First-principles data

When tetragonal MgLaYAl (P4_2/mmc) is calculated with vdW-DF2, the mean atomic volume is 28 Å³ per atom. When trigonal CsInBiH (P3m1) (+2% equibiaxial strain in (0001)) is calculated with r2SCAN+rVV10, the mean atomic volume is 33 Å³ per atom. When rhombohedral Al4Nb3C6 (R-3m) is calculated with r2SCAN meta-GGA, the mean atomic volume is 11 Å³ per atom. When trigonal Fe2In3 (P-3m1) (+1% equibiaxial strain in (0001)) is calculated with HSE06 hybrid DFT, the mean atomic volume is 20 Å³ per atom. We ran PET-OMat-S (machine-learned potential) on trigonal NbGe7C8 (P3m1) and found that its mean atomic volume is 13 Å³ per atom. We ran r2SCAN meta-GGA on orthorhombic CrMnSb2O8 (Cmmm) and found that its mean atomic volume is 11 Å³ per atom. We ran PET-OMAD-S (machine-learned potential) on tetragonal Y2Pd3ZnSi4 (P-4m2) and found that its mean atomic volume is 17 Å³ per atom. We ran PET-MAD-S 1.6+D3(BJ) (machine-learned potential) on monoclinic Sc3GaAl2N6 (Cm) (uniaxial strain ∥ [001]: -1.6%) and found that its mean atomic volume is 12 Å³ per atom.